Computed values

a free-standing (-111) slab of monoclinic (P21/c) HfO2 with 6 cation layers (clean surfaces, 2 Nd substituting for Hf and 1 O vacancy per 44 Å² cell, dopants in the surface cation layer) was studied in r²SCAN+rVV10 (remark: not checked against measurements), where its mean effective co-ordination number of neodymium equals 5.45, its ⟨d_bond⟩ of Nd equals 2.329 Å, its mean Bader charge qB of neodymium equals 2.15 e, its nearest-neighbor Nd–Nd distance equals 3.57 Å, its closest Nd-to-O-vacancy distance equals 2.02 Å and its mean Δ(bond vector) far from dopants equals 0.00 Å.